DFT-r2SCAN gives CsOsTeO6 [Imma] a net magnetic moment μ of 0.00 μ_B/atom.
DFT-r2SCAN predicts that YSc7 [Immm] has a net magnetic moment μ of 0.00 μ_B/atom.
r2SCAN+U predicts that VSb3(PO4)4 [Pm] has a net magnetic moment μ of 0.08 μ_B/atom.
DFT-r2SCAN predicts that Sc2FeAl8 [P4/mmm] has a net magnetic moment μ of 0.00 μ_B/atom.
r2SCAN+rVV10 predicts that EuThAs2 [R-3m] has a net magnetic moment μ of 0.00 μ_B/atom.
r2SCAN+U predicts that KLi2UBr6 [C2/c] has a net magnetic moment μ of 0.30 μ_B/atom.
r2SCAN+U predicts that BaEu2VO5 [Immm] has a net magnetic moment μ of 1.67 μ_B/atom.
DFT-r2SCAN gives EuRh2P2 [I4/mmm] a net magnetic moment μ of 0.00 μ_B/atom.
r2SCAN+rVV10 gives RbUOSe2 [P2_1/m] a net magnetic moment μ of 0.00 μ_B/atom.
r2SCAN+rVV10 gives TlPaCl5 [C2/c] a net magnetic moment μ of 0.00 μ_B/atom.
DFT-r2SCAN gives Ra2ScPuO6 [Fm-3m] a net magnetic moment μ of 0.00 μ_B/atom.
DFT-r2SCAN gives Sc3GaAl3 [Imm2] a net magnetic moment μ of 0.14 μ_B/atom.